m-zirconium(IV) oxide, (La$_{Zr}$–Vac$_{O}$) defect complex, charge +2, spin 1/2, on the O site with 3 Zr at a mean 2.09 Å, about C1 symmetry, nucleus: O with 2 Zr at 1.98 to 2.19 Å and 1 La at 2.40 Å, 2.43 Å from the atom with the most spin by hybrid DFT (HSE06) => principal ¹⁷O hyperfine value (smallest in size) -1.08 MHz, principal ¹⁷O hyperfine value (middle in size) -1.59 MHz, principal ¹⁷O hyperfine value (largest in size) -95.6 MHz, core-polarization part of the isotropic ¹⁷O hyperfine coupling 27.0 MHz
monoclinic HfO2 in P21/c, N on O's site next to interstitial Cu, charge -1, spin 1/2, on the O site with 4 Hf at a mean 2.20 Å, about C1 symmetry, nucleus: O with 4 Hf at 2.11 to 2.29 Å, 2.87 Å from the atom with the most spin by hybrid DFT (HSE06) (remark: this charge is never the stable one) => principal ¹⁷O hyperfine value (smallest in size) -8.45 MHz, principal ¹⁷O hyperfine value (middle in size) -8.62 MHz, principal ¹⁷O hyperfine value (largest in size) -32.0 MHz, core-polarization part of the isotropic ¹⁷O hyperfine coupling 5.78 MHz
HfZrO4 in Pc, Ga on Hf's site next to W on Hf's site, polar orthorhombic phase, Hf and Zr in alternate (001) planes, charge 0, spin 1/2, about C1 symmetry, nucleus: O with 1 Ga at 2.07 Å, 2 Zr at 2.17 to 2.32 Å and 1 W at 2.21 Å, 2.21 Å from the atom with the most spin by hybrid DFT (HSE06) => principal ¹⁷O hyperfine value (smallest in size) 1.77 MHz, principal ¹⁷O hyperfine value (middle in size) 3.33 MHz, principal ¹⁷O hyperfine value (largest in size) -9.59 MHz, core-polarization part of the isotropic ¹⁷O hyperfine coupling 2.09 MHz
quartz (silicon(IV) oxide) in P3$_{2}$21, (P$_{Si}$–Sn$_{Si}$) defect complex, charge 0, spin 1/2, about C1 symmetry, nucleus: O with 1 P at 1.49 Å and 1 Sn at 2.17 Å, 2.17 Å from the atom with the most spin by hybrid DFT (HSE06) => principal ¹⁷O hyperfine value (smallest in size) -128 MHz, principal ¹⁷O hyperfine value (middle in size) -128 MHz, principal ¹⁷O hyperfine value (largest in size) -185 MHz, core-polarization part of the isotropic ¹⁷O hyperfine coupling 13.9 MHz